At the r2SCAN+rVV10 level, the reaction [C2H3O2]* + Ru(chd)(CO)3 → [C2H3O2]Ru(chd)(CO)2* + CO (Ru(chd)(CO)3 = tricarbonyl(1,3-cyclohexadiene)ruthenium) at a full inhibitor layer of acetic acid (bound by AcOH + OH* → C2H3O2* + H2O; 3.4 per nm²), less one molecule per cell, on non-crystalline SiO₂ with 4.1 surface OH groups per square nanometer (1.45 nm² of surface per supercell) (remark: not checked against measurements; from a constrained structure, not a true saddle; one patch of a glass that a learned potential made; the slab has a lower form) shows an apparent activation energy relative to the separated reactants of 1.08 eV and a reaction barrier from the adsorbed state of 1.78 eV.
According to r2SCAN+rVV10, cluster of 5 Ag atoms on W(110) (no reaction with the surface) (remark: this method missed its lab check) has an energy of the heaped or upright form less the flat-lying form of 0.89 eV.
At the DFT (PBEsol) level, Zn dopant at the coincident-lattice interphase boundary between Cu(111) and body-centred cubic Ta(110) (one solute atom per 0.78 nm², with Ta strained 3.1% and -2.7% to fit a 14:10 surface-cell match at 10.2° rotation) (remark: not checked against measurements; an idealized interface, with no sites tried inside the Ta) shows an energy change on moving the solute from a substitutional site in bulk Cu to the most stable segregation site of -0.07 eV.
At the binary-encounter-Bethe (BEB) theory on Hartree-Fock orbitals with an ωB97M-V threshold level, gaseous Ge(NMe2)4 (name: tetrakis(dimethylamino)germane) (remark: not checked against measurements) shows a peak total electron-impact ionisation cross-section of 34.1 Å² and a position of the maximum in the electron ionisation cross-section of 76 eV.
At the ωB97M-V//ωB97X-D3(BJ) level, gaseous MoCl4I (name: tetrachloroiodomolybdenum) shows a Mo 4d character of the vertically ionized orbital of 60 %, a Cl 3p character of the vertically ionized orbital of 28 %, an I 5p character of the vertically ionized orbital of 10 % and a root-mean-square orbital radius r_rms of the electron removed by vertical ionization of 1.8 Å.
At the HSE06 + Boltzmann transport with a constant relaxation time level, antiperovskite AlCY₃ (r2SCAN-relaxed structure) (remark: the same calculation in r2SCAN missed its lab check on Hall coefficients for a constant mean free path; its Fermi surface is small, so slight doping could change this greatly) shows a low-field ordinary Hall constant at 295 K (positive if hole-like) of -202 ×10⁻¹⁰ m³/C.
According to optB88-vdW//rev-vdW-DF2, CH3C(CH)CH2 adsorbed on N/Ti-terminated TiN(100) (remark: the same calculation in rev-vdW-DF2 missed its lab check) has a ΔE_form (ref. CH₄(g) and H₂(g)) of 4.19 eV.
According to DFT (PBEsol), randomly placed Si atoms on Ta sites in TaN (space group P-6m2) (11.8 per 100 lattice sites, or 24% of the Ta sites) (remark: many defects may have changed form on relaxing) has a shortest Si–Si distance of 2.16 Å, a closest Si···Ta contact of 2.39 Å, a closest Si···N contact of 1.71 Å, a shortest Ta–Ta distance of 2.73 Å, a closest Ta···N contact of 1.97 Å and a shortest N–N distance of 2.30 Å.
At the r2SCAN+rVV10 level, a free-standing α-PbO₂-type (Pbcn) GeO₂(001) slab with 10 cation layers (Miller indices referred to a 4.3 × 5.3 × 4.8 Å cell, clean surface) (remark: the same calculation in HSE06 missed its lab check; the k-mesh can miss a band edge) shows an ionisation potential from the bulk valence band maximum averaged over the two faces of 8.12 eV.
According to r2SCAN+rVV10, Ir_5 cluster on the clean MgO(100) surface (lowest-energy structure found, unreacted with the surface) (remark: this method missed its lab check; a larger cell may hold a lower, longer shape) has an Eb = [n E_adatom/slab − E_cluster/slab − (n − 1) E_slab]/n of 2.50 eV, a single-atom removal energy, referenced to an isolated adatom on the surface of 3.47 eV, a per-atom energy with the bulk metal as zero of 3.00 eV, an Eb = (E_slab + n E_atom − E_cluster/slab)/n of 4.58 eV and a fragmentation energy into adsorbed clusters of 3 and 2 atoms of 4.11 eV.
According to r2SCAN+rVV10//rev-vdW-DF2, vanadium pentachloride (space group P1̄) (remark: not checked against measurements; has imaginary modes) has a formation energy of -1.28 eV/atom.
According to scalar-relativistic r2SCAN, an isolated pair of neutral Al and Se atoms (lowest electronic state found, head-on collision, by centre-of-mass energy) (remark: not checked against measurements) has a distance of closest approach r0 at E = 1000 eV of 0.4814 Å and a distance of closest approach r0 at E = 3000 eV of 0.3173 Å.
According to one-shot HSE06 on r2SCAN+rVV10 orbitals and geometries, a free-standing (111) slab of polar orthorhombic (Pca21) HfO₂ with 5 cation layers (polar c axis, 45 Å² surface cell with 3 H₂O adsorbed per face and 1 H⁺ moved from the P+ face to the P− face) (remark: this method missed its lab check; sensitive to the arrangement of H; the k-mesh can miss a band edge) has an IP (bulk VBM, P⁺ surface) of 7.80 eV and an ionization energy from the bulk VBM at the negative polar surface of 6.83 eV.
According to B3LYP-D4/C-PCM, the intermediate in the aqueous cleavage of the Si-Si bond of SiH2(OH)-SiH2BH3⁻ (a cluster model of boron-doped silicon) by HF2⁻ (3 further explicit waters, etchant at 1 mol/L, associative path; at this point: adduct) (remark: continuum solvation is poor at so high a charge) has a Si–Si distance to the leaving group of 2.355 Å, a Si–F bond distance (new bond) of 1.920 Å and an angle θ between the newly formed bond and the bond to the leaving group (LG) of 92 degrees.
According to PBEsol on r2SCAN geometries, amorphous AlN with one added Sn atom (most stable site in each amorphous cell, cell-averaged) (remark: not checked against measurements; a learned potential made the glass) has an ε(+1/+2) − Ev of 0.91 eV and an ε(0/+1) − Ev of 1.15 eV.
At the ωB97X-D3(BJ) level, the gas-phase reaction Hf(MeCp)2(CH3)2 + Si(NH2)4 → Hf(NHSi(NH2)3)(MeCp)2(CH3) + CH4 (second reactant: a molecular model of an amino group; surface modeled: silicon nitride) shows a Hf-N bond length in the first product (bond formed by the reaction) of 2.07 Å, a MBO(Hf–N) for the new bond in the first product of 1.06, a Hirshfeld stockholder charge on the first product's hafnium atom of 0.55 e, an interatomic distance R(H-C) of the newly created bond in the second product of 1.10 Å and a Mayer bond order of the new H-C bond in the second product of 1.00.
At the rev-vdW-DF2 level, C₂H₂* + O* → CHC* + OH* on Ru(101̄1) (remark: this method missed its lab check) shows a transition-state energy relative to the separately adsorbed reactants of 1.31 eV.
At the DD-PBE0 level, the O-site N dopant in amorphous InGaZnO (In/Ga/Zn = 3/1/1) (first shell of the O site before the defect is introduced: Zn at 1.91 Å, In at 2.02 and 2.03 Å) (remark: a learned potential made the glass; not checked against measurements, and a related check on crystals missed; a single hole may be bound too weakly; one site in one model) shows an effective correlation energy U of -0.15 eV.
At the optB88-vdW//rev-vdW-DF2 level, CH₃N(CH)CH₂CH₂N(CH₃)CH₃ adsorbed on NiAl(110) exposing both Al and Ni atoms (remark: the same calculation in rev-vdW-DF2 missed its lab check) shows a formation energy w.r.t. CH₄(g) + NH₃(g) + H₂(g) of 5.37 eV.
At the r2SCAN meta-GGA level, hydrogen interstitial (H_i) in a-In-Ga-Zn-O with In:Ga:Zn = 2:3:1 (-1 charge state, hydroxyl O coordinated to Ga (2.03 Å), Zn (2.12 Å) and In (2.20 Å), H 1.54 Å from its second-nearest O) (remark: a learned potential made the glass; this method's wavenumbers just missed their lab check) shows an O-H stretching frequency in the harmonic approximation of 2832 cm-1, a bond length d(O-H) of 1.008 Å and a Bader charge on H of 0.62 e.
According to r2SCAN on r2SCAN+rVV10 geometries, one N2 molecule in glassy Si₂N₂O (lowest-energy site in one cell, centered 3.21 Å from the nearest atom of the pristine glass, shortest contact N–O 3.08 Å) (remark: not checked against measurements; a learned potential made the glass; for the intact gas, which may also react with the glass) has a dissolution energy (referenced to the free gas, negative if favorable) of -0.04 eV.
At the transition-state theory on ωB97M(2)//PBE0-D3(BJ) level, the gas-phase reaction B(OEt)3 + HF → BF(OEt)2 + EtOH (remark: not checked against measurements; the barrier from the reactants' complex may be much higher) shows a log10 of the rate per molecule in s⁻¹ at a co-reactant partial pressure of 100 Pa and 200 °C of -5.3, a log10 of the rate per molecule in s⁻¹ at a co-reactant partial pressure of 100 Pa and 300 °C of -3.9 and a log10 of the rate per molecule in s⁻¹ at a co-reactant partial pressure of 100 Pa and 400 °C of -2.9.
At the rev-vdW-DF2 level, the OH adsorbate layer on the Si termination of hexagonal MoSi₂(101̄1) (slab area 1.07 × 10⁻¹⁴ cm² per cell) (remark: not checked against measurements; the surface itself rearranges; at best metastable in rev-vdW-DF2) shows an E_form per adsorbate (mean, 16.9 nm⁻², reference states H₂O(g), H₂(g)) of -0.92 eV.
At the ωB97M-V//ωB97X-D3(BJ) level, formation of the F⁺ fragment ion from gaseous BrF₃⁺ by neutral loss of BrF₂ (remark: not checked against measurements) shows a dissociation energy (T = 0 K) of 7.77 eV.
According to HSE06 (partly with r2SCAN force constants) + T-matrix and Boltzmann transport, the Mgᵢ defect in cubic boron arsenide (1E20 defects/cc, defect charge +2, free-carrier scattering off) (remark: the same calculation in r2SCAN missed its lab check on dopants that give free carriers; from a small supercell, whose images affect the defect strongly) has a LTC at 300 K with the defect modelled as massless and altering only the interatomic force constants of 196 W/mK.
At the r2SCAN meta-GGA level, oxygen vacancy with 2 incorporated hydrogen atoms near the interface of amorphous HfO₂ on amorphous InGaZnO₄ (d_int = 0.0 Å (in a-HfO₂, from interface #1)) (remark: one site in one model; one charge is only metastable; the glass itself may hold the carrier; the passivant doesn't stay bonded at the defect; includes a wider rearrangement of the stack; its depth differs with its charge; the same calculation in HSE06 missed its lab check) shows a thermodynamic transition level ε(+4/+2) relative to the valence band maximum of amorphous InGaZnO₄ of 2.44 eV.
At the r2SCAN+rVV10 level, the reaction B-N + NH3 → B-NH2 + H-N of one molecule with one B-N bond in H-containing amorphous SiBCN (8 at.% H, simulated as Si₂₈B₂₄N₅₄C₈H₁₀) (cleaving one typical 1.45 Å bond, attacked B center with 2 N and 1 C ligands, leaving N linked to 1 B and 2 Si, angles to the bond at the leaving atom 104° and 116°) (remark: barely checked against measurements; the glass is a bond-switching model; this glass's gap and easiest reactions may be those of defects; probably about 0.2 eV too low, to judge by coupled cluster on molecules; the attacked bond doesn't fully break) shows a TS energy (relative to the isolated molecule and bare glass) of 2.20 eV.
At the RPBE+D4 level, diffusion of the Si self-interstitial along the coincidence interface of Pnma NiSi(010) with two sheets of graphene (4:21 surface unit cell match, twist angle 12.6°, graphene strain 2.4% and 1%) (remark: the same calculation in r2SCAN missed its lab check; an idealized interface; the defect's lowest form includes an antisite, and might come apart) shows a lowest activation energy for migration along the boundary minus that in the bulk of -0.36 eV and a migration barrier in the easiest direction minus the bulk's, plus the segregation energy of -3.54 eV.
According to RPBE, BH3 adsorbed on bare Rh(111) (coverage 1.01 per nm², intact) (remark: the same calculation in r2SCAN+rVV10 missed its lab check) has an adsorption energy relative to ½ B₂H₆ of -1.16 eV.
According to r2SCAN+rVV10, the reaction Al* + CO(g) → Al(CO)* at a top Al atom (originally bonded to 3 F and 3 O) on fluorinated α-Al₂O₃(0001), θ(F) = 10.2 nm⁻² (rebuilt surface, 1.37 nm² simulation cell) (remark: not checked against measurements; the starting site has a lower form; the surface has many rebuilt forms, and lower ones may exist) has a reaction energy for uptake of the ligand of -0.91 eV.
According to r2SCAN+rVV10, wurtzite AlN containing 12.5 at.% boron relative to total cations (no applied stress, one SQS realization with cell contents Al₄₂B₆N₄₈, uniformly poled (one domain)) (remark: not checked against measurements) has a C11 of 429 GPa, a C12 of 146 GPa, a C13 of 116 GPa, a C33 of 405 GPa and a C44 of 129 GPa.
At the r2SCAN+rVV10 level, TiI₄ on a clean silicon (100) surface, p(2×2) reconstruction with asymmetric (buckled) dimers (non-dissociative adsorption, θ = 0.85 nm⁻²) (remark: at best metastable, as a reacted form is lower in r2SCAN+rVV10) shows a surface deformation energy of 1.15 eV, an adsorbate distortion energy of 2.06 eV, an interaction energy (E_int) of the distorted fragments, adsorbate and surface of -6.04 eV, an Ec^nl contribution to E_ads of -0.55 eV, a ΔE_ZPE on adsorption of 0.00 eV and a highest harmonic wavenumber of the adsorbate of 410 cm-1.